r2SCAN meta-GGA predicts that strontium pyroniobate (Sr2Nb2O7) (space group C2/m) has a Nb NQCC (absolute value) of 72.5 MHz and a highest Nb NQR frequency of 12.0 MHz. r2SCAN+rVV10 predicts that K2Mg2Se2S (space group C2/m) has a Mg NQCC (absolute value) of 5.16 MHz, a highest Mg NQR frequency of 1.48 MHz, a Vzz(Se) of -4.11 ×10²¹ V/m², a Se-site field-gradient asymmetry parameter of 0.44, a Vzz(S) of 4.68 ×10²¹ V/m² and a S-site field-gradient asymmetry parameter of 0.45. r2SCAN+rVV10 gives Rb2AgAlSb2 (space group Ibam) a Sb NQCC (absolute value) of 48.5 MHz and a highest Sb NQR frequency of 12.9 MHz. r2SCAN meta-GGA predicts that NbNiPd (space group Cmcm) has a Ni NQCC (absolute value) of 5.92 MHz, a highest Ni NQR frequency of 3.01 MHz, a Vzz(Pd) of -5.09 ×10²¹ V/m², a Pd-site field-gradient asymmetry parameter of 0.30, a Pd NQCC (absolute value) of 81.3 MHz and a highest Pd NQR frequency of 24.0 MHz. r2SCAN meta-GGA predicts that Ba2SrAl2Si2 (space group Immm) has a Sr NQCC (absolute value) of 18.9 MHz, a highest Sr NQR frequency of 2.89 MHz, a Vzz(Al) of 1.54 ×10²¹ V/m², an Al-site field-gradient asymmetry parameter of 0.83, an Al NQCC (absolute value) of 5.46 MHz and a highest Al NQR frequency of 1.48 MHz. r2SCAN+rVV10 gives FrYZnPo3 (space group Cmcm) a Zn NQCC (absolute value) of 6.70 MHz and a highest Zn NQR frequency of 1.88 MHz. r2SCAN+U predicts that SrVO3 (space group P4/mbm) has a V NQCC (absolute value) of 3.82 MHz and a highest V NQR frequency of 0.797 MHz. r2SCAN meta-GGA gives HfZrPd2Cu2Al2 (space group P-4m2) a Zr NQCC (absolute value) of 2.00 MHz, a highest Zr NQR frequency of 0.601 MHz, a Vzz(Pd) of 0.39 ×10²¹ V/m², a Pd-site field-gradient asymmetry parameter of 0.83, a Pd NQCC (absolute value) of 6.20 MHz and a highest Pd NQR frequency of 1.69 MHz. r2SCAN meta-GGA predicts that Bi2PaMoO8 (space group Cmmm) has a Mo NQCC (absolute value) of 11.0 MHz and a highest Mo NQR frequency of 3.26 MHz. r2SCAN meta-GGA gives Ca2CuZn2As3 (space group P63/mmc) a Cu NQCC (absolute value) of 50.1 MHz, a highest Cu NQR frequency of 25.1 MHz, a Vzz(Zn) of 0.94 ×10²¹ V/m², a Zn-site field-gradient asymmetry parameter of 0.00, a Zn NQCC (absolute value) of 2.77 MHz and a highest Zn NQR frequency of 0.832 MHz. r2SCAN+U gives NiRhAsO6 (space group P-31c) an O NQCC (absolute value) of 5.70 MHz and a highest O NQR frequency of 1.66 MHz. r2SCAN meta-GGA predicts that Ca2Pd2ZnGa (space group Ibam) has a Pd NQCC (absolute value) of 20.0 MHz, a highest Pd NQR frequency of 5.80 MHz, a Vzz(Zn) of -1.34 ×10²¹ V/m², a Zn-site field-gradient asymmetry parameter of 0.26, a Zn NQCC (absolute value) of 3.94 MHz and a highest Zn NQR frequency of 1.17 MHz. r2SCAN meta-GGA gives Sc2Rh5GeB2 (space group P4/mbm) a Ge NQCC (absolute value) of 29.5 MHz, a highest Ge NQR frequency of 4.91 MHz, a Vzz(B) of -0.47 ×10²¹ V/m², a B-site field-gradient asymmetry parameter of 0.29, a B NQCC (absolute value) of 0.460 MHz and a highest B NQR frequency of 0.233 MHz. r2SCAN meta-GGA gives SrBi2F11 (space group Ibam) a Bi NQCC (absolute value) of 282 MHz and a highest Bi NQR frequency of 46.9 MHz. r2SCAN meta-GGA predicts that LaIr2GeP (space group P4/nmm) has a Ge NQCC (absolute value) of 32.4 MHz, a highest Ge NQR frequency of 5.39 MHz, a Vzz(P) of -1.73 ×10²¹ V/m² and a P-site field-gradient asymmetry parameter of 0.00. r2SCAN+U gives A-site-ordered perovskite CaCu3Fe4O12 (space group Im-3) an O NQCC (absolute value) of 6.55 MHz and a highest O NQR frequency of 1.93 MHz. r2SCAN meta-GGA gives Ni3ZnB (space group P63/mmc) a Zn NQCC (absolute value) of 8.86 MHz, a highest Zn NQR frequency of 2.66 MHz, a Vzz(B) of 0.52 ×10²¹ V/m², a B-site field-gradient asymmetry parameter of 0.00, a B NQCC (absolute value) of 0.509 MHz and a highest B NQR frequency of 0.254 MHz. r2SCAN+rVV10 gives NaGe3SbTe5 (space group R3m) a Sb NQCC (absolute value) of 42.9 MHz and a highest Sb NQR frequency of 12.9 MHz. r2SCAN meta-GGA gives Ca2MgPd3Sb4 (space group P-4m2) a Mg NQCC (absolute value) of 1.64 MHz and a highest Mg NQR frequency of 0.493 MHz. r2SCAN+U+rVV10 predicts that Cs3LiCu2Br8 (space group C2/m) has a Cu NQCC (absolute value) of 74.6 MHz and a highest Cu NQR frequency of 40.8 MHz. r2SCAN meta-GGA predicts that CaMgB12 (space group P4/mmm) has a Mg NQCC (absolute value) of 0.104 MHz and a highest Mg NQR frequency of 0.031 MHz. r2SCAN meta-GGA gives TaPd2Au (space group Pmmm) a Pd NQCC (absolute value) of 95.9 MHz and a highest Pd NQR frequency of 27.7 MHz. r2SCAN meta-GGA gives Y3NiGa2Al3 (space group P-62m) an Al NQCC (absolute value) of 5.16 MHz and a highest Al NQR frequency of 1.53 MHz. r2SCAN meta-GGA predicts that TaCoZn (space group Cmcm) has a Co NQCC (absolute value) of 23.6 MHz, a highest Co NQR frequency of 4.86 MHz, a Vzz(Zn) of 7.24 ×10²¹ V/m², a Zn-site field-gradient asymmetry parameter of 0.19, a Zn NQCC (absolute value) of 21.4 MHz and a highest Zn NQR frequency of 6.36 MHz. r2SCAN meta-GGA gives BaNi4Ga2 (space group P42/mnm) a Ni NQCC (absolute value) of 1.76 MHz, a highest Ni NQR frequency of 0.983 MHz, a Vzz(Ga) of 11.1 ×10²¹ V/m², a Ga-site field-gradient asymmetry parameter of 0.12, a Ga NQCC (absolute value) of 45.8 MHz and a highest Ga NQR frequency of 23.0 MHz. r2SCAN meta-GGA gives Sc2NiAl (space group Pmm2) an Al NQCC (absolute value) of 4.12 MHz and a highest Al NQR frequency of 1.22 MHz. r2SCAN meta-GGA gives Ca2Ta2O6F (space group Fd-3m) a Ta NQCC (absolute value) of 1407 MHz, a highest Ta NQR frequency of 302 MHz, a Vzz(O) of -0.72 ×10²¹ V/m², an O-site field-gradient asymmetry parameter of 0.81, an O NQCC (absolute value) of 0.446 MHz and a highest O NQR frequency of 0.122 MHz. r2SCAN meta-GGA gives VNi2Ir2 (space group C2/m) a Ni NQCC (absolute value) of 3.88 MHz and a highest Ni NQR frequency of 1.97 MHz. r2SCAN+U predicts that Tl2Fe(SO4)2·6H2O Tutton salt has a S NQCC (absolute value) of 1.30 MHz and a highest S NQR frequency of 0.685 MHz. r2SCAN meta-GGA predicts that Pd6CuIn (space group P4/mmm) has an In NQCC (absolute value) of 15.9 MHz and a highest In NQR frequency of 2.65 MHz. r2SCAN meta-GGA gives Sc2NiRu5B2 (space group P4/mbm) a Ni NQCC (absolute value) of 16.4 MHz, a highest Ni NQR frequency of 8.21 MHz, a Vzz(B) of 0.20 ×10²¹ V/m², a B-site field-gradient asymmetry parameter of 0.50, a B NQCC (absolute value) of 0.194 MHz and a highest B NQR frequency of 0.101 MHz. r2SCAN+rVV10 gives NaSrBiSe3 (space group P21/m) a Sr NQCC (absolute value) of 8.25 MHz, a highest Sr NQR frequency of 1.37 MHz, a Vzz(Bi) of -11.4 ×10²¹ V/m², a Bi-site field-gradient asymmetry parameter of 0.21, a Bi NQCC (absolute value) of 116 MHz and a highest Bi NQR frequency of 19.3 MHz.